{"formula": "the third transition state in the aqueous cleavage of the Ti-O bond of Ti(OH)2F-OTi(OH)3 (a cluster model of TiO2) by H3PO4", "case": "3 further explicit waters, etchant at 1 mol/L, a path on which the metal first binds the new group; at this point: Ti-O breaks", "xc": "B3LYP-D4/C-PCM", "remark": "the vibrations don't confirm a saddle", "distance between the central Ti and the leaving O [angstrom]": 3.137, "imaginary frequency magnitude [1/cm]": 30}